Formula, Case, Theory, Minimum interatomic distance between C of the adsorbed molecule and W of the substrate surface [Å], Minimum interatomic distance between Al of the adsorbed molecule and W of the substrate surface [Å], Precursor Al height relative to the top of the undisturbed layer (highest heavy atom) [Å]
clean W(110), "triethylaluminium adsorbed on a full inhibitor layer of aniline (bound by aniline → C6H6N* + ½ H2; 2.0 per nm²), less one molecule per cell,, cell footprint 1.48 nm²", r²SCAN+rVV10, 2.44, 2.68, -0.2